MACE-MPA-0 (machine-learned potential) predicts that Mg3IrGa3Ge2 (space group P-62m) has a B0 of 69 GPa. HISS predicts that TiPd2Sb (space group #123) has a B0 of 165 GPa. PBEsol gives CaBiS2Cl (space group #12) a B0 of 33 GPa. MACE-MPA-0 (machine-learned potential) predicts that MgLuNO (space group #51) has a B0 of 129 GPa. PET-OMat-S+D3(BJ) (machine-learned potential) predicts that AlGaS2 (space group #8) has a B0 of 28 GPa. HSE06 predicts that Ag2TlGaO4 (space group #164) has a B0 of 125 GPa. PBEsol gives HgCd5Se2Te4 (space group #156) a B0 of 44 GPa. PET-MAD-S 1.6 (machine-learned potential) predicts that Cs3K3TeS2Se3 (space group #146) has a B0 of 15 GPa. r2SCAN gives Hf2RuN (space group #71) a B0 of 174 GPa. PET-OMAD-S (machine-learned potential) gives Mg4O3F2 (space group #12) a B0 of 115 GPa. PBEsol predicts that Sc2SSe2 (space group #71) has a B0 of 54 GPa. PBEsol+SOC predicts that Ca4P2IBr (space group #10) has a B0 of 37 GPa. LDA predicts that Ca2TeCl2 (space group #164) has a B0 of 50 GPa. PBEsol predicts that ZrRu2Zn (space group #123) has a B0 of 201 GPa. HSE06 gives HfPdCuIn (space group F-43m) a B0 of 141 GPa. PBEsol gives GaAl3InBAs6 (space group #8) a B0 of 72 GPa.